First-principles data

elementary step CH3OH* → CH3O* + H* on C2H5-covered Ru(10-15) with 5.9 preadsorbed C2H5 per nm², 1.35 nm² cell | harmonic transition-state theory on r2SCAN+rVV10//rev-vdW-DF2 (remark: the same calculation in rev-vdW-DF2 missed its lab check on clean surfaces' barriers; the layer rearranges into a higher form than its reference, and a lower one may exist; the layer rearranges into a lower form than its reference; the layer has a lower arrangement that the search missed; the search may have missed a lower arrangement of the layer) | common logarithm of the rate constant of the back reaction in s⁻¹ per site, at 300 °C and unit coverages: 4.2
surface reaction Al(CH3)3(ads) + MoF6(ads) → Al(CH3)3F(ads) + MoF5(ads) on Mo(111) | harmonic transition-state theory on optB88-vdW//rev-vdW-DF2 (remark: the same calculation in rev-vdW-DF2 missed its lab check on barriers; the path may rise further; only an estimate, as no saddle converged; further bonds break past the saddle) | common logarithm of the rate constant of the back reaction in s⁻¹ per site, at 300 °C and unit coverages: 0.5
the reaction HI* → H* + I* on Ir(111) precovered with 7.8 CO per nm², 1.03 nm² cell | harmonic transition-state theory on rev-vdW-DF2 (remark: this method missed its lab check on clean surfaces' barriers; the layer rearranges into a higher form than its reference, and a lower one may exist; the saddle is mainly another motion than the bond's breaking) | common logarithm of the rate constant of the back reaction in s⁻¹ per site, at 300 °C and unit coverages: -0.9